Simulation summary

r²SCAN+U gives Sr3Ni2O5 (Immm) a modulus of rigidity of 76 GPa and a modulus of elasticity of 189 GPa.

evGW0 from r²SCAN predicts that CuPt-ordered GaAlAs2 (R3m) has an Eg^dir (evGW₀) of 2.01 eV.

r²SCAN+U predicts that Fe14O15 (P-1) has an enthalpy of formation of -1.47 eV atom⁻¹.

HSE06, without spin-orbit coupling gives delafossite copper scandium oxide (R-3m) a calculated photodiode band gap of 3.63 eV.